First-principles data

RPBE//rev-vdW-DF2 predicts that Al(C₂H₅)₃Br* + ZrBr₃* → Al(C₂H₅)₂Br* + Zr(C₂H₅)Br₃* on the Al-terminated D023 ZrAl₃(110) surface (remark: this method puts whole depositions too far uphill) has a surface reaction energy ΔE, each adsorbate in its own cell of -0.49 eV.